Ca₂Ni₄ZnP₃ [P4̄m2], neutral V_Ni (site 2 of 3), 30-atom cell / r²SCAN / average outward breathing displacement of the defect's nearest neighbours 0.064 angstrom / largest displacement of a host atom 0.114 angstrom
Ta₂NbMo₈ [C2/m] / r2SCAN+SOC / mean density of states in a window of roughly ±0.4 eV centred on E_F 0.497 states/eV per atom
TaRh₃ [P6₃/mmc], (0001)-oriented surface, 8.8 Å film / GGA-PBEsol / work function φ 5.06 eV
Ba₃SrTa₂O₉ [P3̄m1], S_O (6-fold site), 1 in 27 / r²SCAN / lattice constant a 6.038 angstrom / lattice constant c 7.492 angstrom / ⟨d⟩ from the doped site to its 2 NNs 2.538 angstrom / atomic volume change ΔΩ/Ω_0 2.352 %
Na₂H₄AlO₄Cl [P4/nmm], F_O, 1 in 16 / GGA-PBEsol / lattice constant a 7.659 angstrom / lattice constant c 4.997 angstrom / ⟨d_NN⟩ at the dopant site 1.277 angstrom / atomic volume change ΔΩ/Ω_0 3.721 %
PtZn3 [Pmmn] / GGA-PBEsol / bulk modulus K 144 GPa
LaSe₂ [P2₁/c], (001)-oriented surface, 16.8 Å film / HLE17 / CBM depth below vacuum 4.94 eV
In₄GaTe₃Se₂ [R3m] / PET-MAD-S 1.6 (machine-learned potential) (remark: without LO-TO splitting) / highest optical phonon frequency at Γ 133 1/cm
MgRu₂Ge₂ [P4/mbm] / GGA-PBEsol / mean density of states in a window of roughly ±0.4 eV centred on E_F 0.378 states/eV per atom
La₃Si₂N₃O₄ [I4̄m2], neutral Cuᵢ, 60-atom cell, from the pure elements / PBEsol+D3(BJ) (remark: doubtful: it includes the strain energy of another functional's geometry) / energy of formation 4.61 eV
Fe6AlGe [P-6m2], neutral Ge-on-Fe antisite (site 2 of 2), 24-atom cell, from the pure elements / r2SCAN+rVV10 / energy of formation 0.81 eV
Ca₄Mg [I4/m], (110)-oriented surface, 6.8 Å film / HSE (remark: doubtful: it includes the strain energy of another functional's geometry) / specific surface energy 0.49 J/m^2